First-principles data

## amorphous SiO2 surface with 4.1 OH groups per nm², band of the O-H stretch of hydrogen-bonded OH bonded to Si (one mode per cell) at the reacting site after the step O-H* + HfCl4 → O-HfCl3* + HCl, simulation cell of 1.5 nm²
GGA-PBEsol results
remark: not checked against measurements; one small patch, and a learned potential made the glass; the product may have lower forms; rough, from few k-points
infrared intensity (per cell, summed over both in-plane directions): 1400 km/mol

## bare Si(100), with buckled dimers (p(2×2)), band of the antisymmetric C-H stretch of CH3 bonded to N (the higher in wavenumber of 2 such; 2 modes per cell) at the reacting site after the step SiMe3(NMe2) → SiMe3* + NMe2*, 1.2 nm² cell
GGA-PBEsol results
remark: not checked against measurements; the product may have lower forms; rough, from few k-points
infrared intensity (per cell, summed over both in-plane directions): 27 km/mol